DFT (LDA) gives the (0 0 1) face of monoclinic Ti2NiAs [P2_1/m] (13.1 Å film) a work function of 3.7 eV.
DFT (r2SCAN) gives a sheet of MoVTe4 [Cm] (2 layers) (remark: doubtful) a work function of 4.9 eV.
DFT-PBEsol gives the (10-10) face of MAX-phase Ti2AlN (5.1 Å film) a work function of 4.2 eV.
DFT (r2SCAN) predicts that the (0 1 0) face of orthorhombic TaWSi [Ima2] (6.0 Å film) has a work function of 4.1 eV.
DFT-PBEsol predicts that the (1 0 1) face of tetragonal TbTi2Ga4 [I4/mmm] (8.4 Å film) has a work function of 4.4 eV.
r²SCAN+SOC predicts that the (1 1 0) face of cubic ZrCu2Ga [Fm-3m] (4.3 Å film) has a work function of 4.2 eV.
r²SCAN+SOC gives the (10-10) face of hexagonal Hf6GaP2 [P-62m] (18.5 Å film) a work function of 3.8 eV.
hybrid DFT (HSE06) predicts that the (10-10) surface of PtAu [P63/mmc] (14.5 Å film) has a work function of 5.5 eV.
DFT (LDA) predicts that the (1 1 0) face of orthorhombic Ag7Al3 [Pmm2] (7.1 Å film) has a work function of 4.7 eV.
DFT (LDA) predicts that the (1 0 1) face of tetragonal Hf4NiAl [P4/mcc] (8.1 Å film) has a work function of 3.5 eV.
r²SCAN+rVV10 gives the (1 0 0) face of tetragonal FePdP [P4/nmm] (7.2 Å film) a work function of 5.0 eV.
OFR2 gives a (001)-cut slab of Co2PtNi2 (about 8 Å thick ({110} on the underlying tetragonal axes), with Pd for the outermost Co) a work function of 4.4 eV.
HSEsol gives a (110) film of Hf4C3N (about 11 Å thick ({100} on the underlying cubic axes), with O for the outermost C) a work function of 2.7 eV.
DFT-PBEsol predicts that the (10-10) face of trigonal LiTl2TiCl6 [P-3m1] (17.8 Å film) has a work function of 4.1 eV.
HSE03 predicts that the (1 1 0) face of tetragonal Ti2TaIr [P4/mmm] (8.7 Å film) has a work function of 4.4 eV.
DFT-PBEsol gives a (101)-cut slab of AuCu8 (about 10 Å thick ({311} on the underlying cubic axes), with Mn for the outermost Cu) a work function of 3.9 eV.